RPBE predicts that Ba substituting for K (Ba_{K}) in KMgP (P4/nmm) (1 in 8) (remark: doubtful) has a M_tot per cell of 0.019 Bohr magnetons and a maximum local spin moment of 0.001 Bohr magnetons. r2SCAN+rVV10 gives a neutral Bi antisite on the Zr site (Bi_{Zr}) in ZrCoBi (F4̄3m) (48-atom cell) a M_tot per cell of 1 Bohr magnetons and a maximum local spin moment of 0.457 Bohr magnetons. PBEsol gives the neutral H interstitial (Hᵢ) in ordered Ga₀.₅Al₀.₅As (P3m1) (36-atom cell) (remark: doubtful) a M_tot per cell of 0.373 Bohr magnetons and a maximum local spin moment of 0.042 Bohr magnetons. vdW-DF-cx gives a neutral P vacancy in Al2PSb (R3m) (28-atom cell) (remark: doubtful) a M_tot per cell of 0.197 Bohr magnetons and a maximum local spin moment of 0.010 Bohr magnetons.